DFT results

DFT (r2SCAN) predicts that tetragonal Y2Cu3AgAl4 in P-4m2 has an interband ε2 (0.5 eV) of 53, an interband ε2 (0.75 eV) of 43, an interband ε2 (1 eV) of 29, an interband ε2 (1.25 eV) of 18, an interband ε2 (1.5 eV) of 17 and an interband ε2 (2 eV) of 7.3.
DFT (r2SCAN) gives Mg4AuSn3 in P4/mmm an interband ε2 (3 eV) of 8.2 and an interband ε2 (5 eV) of 3.0.
r2SCAN+rVV10 gives orthorhombic Sc3HfSb4 in Cmmm an interband ε2 (3 eV) of 14 and an interband ε2 (5 eV) of 8.0.
DFT (r2SCAN) gives orthorhombic Y2CuAu in Amm2 an interband ε2 (0.5 eV) of 83, an interband ε2 (0.75 eV) of 51, an interband ε2 (1 eV) of 38, an interband ε2 (1.25 eV) of 33, an interband ε2 (1.5 eV) of 20 and an interband ε2 (2 eV) of 12.
DFT (r2SCAN) predicts that Ti2RuAl3 in P63/mmc has an interband ε2 (0.5 eV) of 47, an interband ε2 (0.75 eV) of 44, an interband ε2 (1 eV) of 40, an interband ε2 (1.25 eV) of 40, an interband ε2 (1.5 eV) of 36 and an interband ε2 (2 eV) of 20.
DFT (r2SCAN) predicts that hexagonal ZrNiP in P-6m2 has an interband ε2 (0.5 eV) of 4.9, an interband ε2 (0.75 eV) of 7.0, an interband ε2 (1 eV) of 11, an interband ε2 (1.25 eV) of 15, an interband ε2 (1.5 eV) of 21 and an interband ε2 (2 eV) of 14.
DFT (r2SCAN) predicts that tetragonal Hf4CuSi in P4/mcc has an interband ε2 (3 eV) of 12 and an interband ε2 (5 eV) of 7.7.
r2SCAN+rVV10 gives monoclinic AgTe in C2/m an interband ε2 (3 eV) of 6.7 and an interband ε2 (5 eV) of 8.8.
DFT (r2SCAN) gives tetragonal SrIr4Sn6 in I-42m an interband ε2 (3 eV) of 21 and an interband ε2 (5 eV) of 10.
DFT (r2SCAN) predicts that tetragonal LaCu8Zn4 in I4/mmm has an interband ε2 (0.5 eV) of 100, an interband ε2 (0.75 eV) of 86, an interband ε2 (1 eV) of 52, an interband ε2 (1.25 eV) of 30, an interband ε2 (1.5 eV) of 22 and an interband ε2 (2 eV) of 12.
DFT (r2SCAN) predicts that tetragonal NiPdAg in P4/nmm has an interband ε2 (3 eV) of 9.3 and an interband ε2 (5 eV) of 4.3.
DFT (r2SCAN) gives orthorhombic Ca2NiCu in Amm2 an interband ε2 (0.5 eV) of 37, an interband ε2 (0.75 eV) of 40, an interband ε2 (1 eV) of 24, an interband ε2 (1.25 eV) of 18, an interband ε2 (1.5 eV) of 17 and an interband ε2 (2 eV) of 15.
DFT (r2SCAN) predicts that Ba2Ge3 in Imm2 has an interband ε2 (0.5 eV) of 4.3, an interband ε2 (0.75 eV) of 2.8, an interband ε2 (1 eV) of 4.3, an interband ε2 (1.25 eV) of 9.8, an interband ε2 (1.5 eV) of 14 and an interband ε2 (2 eV) of 8.6.
DFT (r2SCAN) predicts that Mg2Ir3P in R-3m has an interband ε2 (3 eV) of 15 and an interband ε2 (5 eV) of 5.3.
DFT (r2SCAN) gives hexagonal Sc6IrP2 in P-62m an interband ε2 (3 eV) of 8.1 and an interband ε2 (5 eV) of 8.5.
DFT (r2SCAN) gives cubic YAgZn4 in F-43m an interband ε2 (3 eV) of 12 and an interband ε2 (5 eV) of 5.3.